Calculated properties

Cu2Y (P6/mmm, #191) by PBE → density 6.44 g/cm^3, signed distance to the hull of all other phases (positive above) 8 meV/atom, cohesive energy of the solid 4.01 eV atom⁻¹, DOS at EF 0.55 per eV per atom
Cr3CoO6 (R-3, #148) by r2SCAN+U → net spin moment 0.00 μB/atom
TlAuF4 (I4/mcm) by HSE06 → net spin moment 0.00 μB/atom
BaPdHgPb2 (P4/nmm) by r2SCAN → formation energy -0.53 eV atom⁻¹